Calculated properties

| Formula | Symmetry | System | Theory | Remark | Result |
|---|---|---|---|---|---|
| wurtzite zinc oxide | P6₃mc | N_{O}-Li_{Zn}, charge -1, spin 1/2, about C3v symmetry | HSE | - | total net spin on lithium atoms 0.04 electrons; total net spin on nitrogen atoms 0.84 electrons; total net spin on oxygen atoms 0.07 electrons; total net spin on zinc atoms 0.04 electrons |
| magnesium oxide | Fm3̄m | Na_{Mg}-Li_{Mg}, charge 0, spin 1, about C2v symmetry | HSE | HSE06, which gave the structure, may spread the hole too far | total net spin on lithium atoms 0.00 electrons; total net spin on magnesium atoms -0.04 electrons; total net spin on sodium atoms 0.00 electrons; total net spin on oxygen atoms 2.03 electrons |